DFT results

[PBEsol] MgNiZn intermetallic in Imma, No. 74, -2.25% uniaxial strain along [100]: volume = 13.9 Å³/atom
[r2SCAN] lutetium tantalum niobium oxide Lu₂TaNbO₈ in C2, No. 5 (remark: doubtful: it includes the strain energy of another functional's geometry): formation energy = -3.53 eV/atom
[revPBE+D3(BJ)] ordered Cd₀.₅Zn₀.₅Te in P4̄m2, No. 115: lowest optical phonon at the zone centre (negative if imaginary) = 33.81 cm⁻¹
[PBEsol] Si2CGe in P-4m2, -1% uniaxial strain along [110]: volume = 14.9 Å³/atom